compound & symmetry & functional & imaginary part of the dielectric constant due to interband transitions at 0.5 eV & imaginary part of the dielectric constant due to interband transitions at 0.75 eV & imaginary part of the dielectric constant due to interband transitions at 1 eV & imaginary part of the dielectric constant due to interband transitions at 1.25 eV & imaginary part of the dielectric constant due to interband transitions at 1.5 eV & imaginary part of the dielectric constant due to interband transitions at 2 eV \\
\hline
InPt$_4$Sr$_2$As$_3$ & P$\bar{4}$m2 & r²SCAN & 55 & 44 & 25 & 19 & 16 & 13 \\